## Fe5Mn [P-3m1, no. 164], (0001) in-plane biaxial strain of -0.75%
MACE-MPA-0 (machine-learned potential) results
strain energy: 1.358 meV/atom
mean in-plane stress σ∥ (positive = tensile): -2.533 GPa

## ordered InAs0.25P0.25Sb0.5 [Pm, no. 6], +2% uniaxial deformation along [100], cell otherwise fixed
PET-OMAD-S (machine-learned potential) results
strain energy: 2.400 meV/atom
σ_uniaxial (tensile > 0): 1.273 GPa